Simulation summary

When Hf2SeS (P-3m1) is calculated with MACE-MPA-0 (machine-learned potential), the elastic constant C44 is 108.3 GPa, the Poisson's ratio (Hill average) is 0.267, the longitudinal speed of sound in a polycrystal is 4.880 km/s, the transverse speed of sound in a polycrystal is 2.751 km/s and the elastic Debye temperature is 346.6 K.
We ran MACE-MPA-0 (machine-learned potential) on Al2VCr2N5 (R3m, no. 160) and found that its elastic constant C44 is 103.9 GPa, its Poisson's ratio (Hill average) is 0.274, its longitudinal speed of sound in a polycrystal is 7.675 km/s, its transverse speed of sound in a polycrystal is 4.282 km/s and its elastic Debye temperature is 693.6 K.
When InGa3Sb2As2 (R3m, no. 160) (at 8 GPa) is calculated with PET-OMAD-S (machine-learned potential), the elastic constant C44 is 21.04 GPa, the Poisson's ratio (Hill average) is 0.366, the longitudinal speed of sound in a polycrystal is 4.466 km/s, the transverse speed of sound in a polycrystal is 2.052 km/s and the elastic Debye temperature is 238.6 K.
When Zr2SnC (P63/mmc) (on the lattice of Zr2GeC) is calculated with MACE-MPA-0 (machine-learned potential), the elastic constant C44 is 141.6 GPa, the Poisson's ratio (Hill average) is 0.310, the longitudinal speed of sound in a polycrystal is 7.031 km/s, the transverse speed of sound in a polycrystal is 3.690 km/s and the elastic Debye temperature is 482.8 K.
When Mg2VO3 (P-3m1, no. 164) is calculated with PET-OMat-S (machine-learned potential) (remark: doubtful: it relaxed to a cell whose proportions differ from the given one's by over 8%), the elastic constant C44 is 101.1 GPa, the Poisson's ratio (Hill average) is 0.225, the longitudinal speed of sound in a polycrystal is 8.306 km/s, the transverse speed of sound in a polycrystal is 4.945 km/s and the elastic Debye temperature is 754.0 K.
When Cd4S2SeTe (P-4m2) is calculated with PET-OMAD-S (machine-learned potential), the elastic constant C44 is 19.59 GPa, the Poisson's ratio (Hill average) is 0.372, the longitudinal speed of sound in a polycrystal is 3.649 km/s, the transverse speed of sound in a polycrystal is 1.648 km/s and the elastic Debye temperature is 182.8 K.
We ran PET-MAD-S 1.6+D3(BJ) (machine-learned potential) on K2CuAuC4 (P4/mmm, no. 123) and found that its elastic constant C44 is 1.19 GPa and its Poisson's ratio (Hill average) is 0.297.
We ran PET-MAD-S 1.6 (machine-learned potential) on TiGaPt10P2 (I4/mmm) and found that its elastic constant C44 is 53.42 GPa, its Poisson's ratio (Hill average) is 0.356, its longitudinal speed of sound in a polycrystal is 4.136 km/s, its transverse speed of sound in a polycrystal is 1.954 km/s and its elastic Debye temperature is 264.3 K.
We ran EAM (force field) on Pt2Pd3 (I4/mmm, no. 139) and found that its elastic constant C44 is 82.04 GPa, its Poisson's ratio (Hill average) is 0.387, its longitudinal speed of sound in a polycrystal is 4.582 km/s, its transverse speed of sound in a polycrystal is 1.971 km/s and its elastic Debye temperature is 270.6 K.
As measured, YPd3 (Pm-3m) has a Debye temperature of 312 K (polycrystal, calorimetric, low-temperature specific heat). When L12 YPd3 (Pm-3m, no. 221) is calculated with rev-vdW-DF2, the elastic constant C44 is 74.66 GPa, the Poisson's ratio (Hill average) is 0.311, the longitudinal speed of sound in a polycrystal is 4.692 km/s, the transverse speed of sound in a polycrystal is 2.458 km/s and the elastic Debye temperature is 316.6 K.
When La2ScInN (P4/mmm) is calculated with PET-OMat-S (machine-learned potential), the elastic constant C44 is 53.29 GPa, the Poisson's ratio (Hill average) is 0.266, the longitudinal speed of sound in a polycrystal is 4.530 km/s, the transverse speed of sound in a polycrystal is 2.559 km/s and the elastic Debye temperature is 292.7 K.
We ran MACE-MPA-0 (machine-learned potential) on Zr4NbCN4 (R3m, no. 160) and found that its elastic constant C44 is 157.0 GPa, its Poisson's ratio (Hill average) is 0.285, its longitudinal speed of sound in a polycrystal is 7.856 km/s, its transverse speed of sound in a polycrystal is 4.306 km/s and its elastic Debye temperature is 622.0 K.
We ran MACE-MPA-0 (machine-learned potential) on In3AlP2Sb2 (P-4m2, no. 115) and found that its elastic constant C44 is 29.79 GPa, its Poisson's ratio (Hill average) is 0.325, its Vickers hardness (empirical estimate) is 3.366 GPa, its longitudinal speed of sound in a polycrystal is 4.211 km/s, its transverse speed of sound in a polycrystal is 2.144 km/s and its elastic Debye temperature is 232.9 K.
We ran PET-OMat-S (machine-learned potential) on LaScWO6 (P312, no. 149) and found that its elastic constant C44 is 50.16 GPa, its Poisson's ratio (Hill average) is 0.323, its longitudinal speed of sound in a polycrystal is 5.724 km/s, its transverse speed of sound in a polycrystal is 2.928 km/s and its elastic Debye temperature is 402.4 K.
When CdSnBi2 (P4/mmm, no. 123) is calculated with PET-OMat-S (machine-learned potential), the elastic constant C44 is 5.85 GPa and the Poisson's ratio (Hill average) is 0.413.
When ordered Mg0.25Cd0.75S (R-3m, no. 166) is calculated with SevenNet-l3i5 (machine-learned potential), the elastic constant C44 is 27.73 GPa, the Poisson's ratio (Hill average) is 0.316, the longitudinal speed of sound in a polycrystal is 4.731 km/s, the transverse speed of sound in a polycrystal is 2.454 km/s and the elastic Debye temperature is 300.4 K.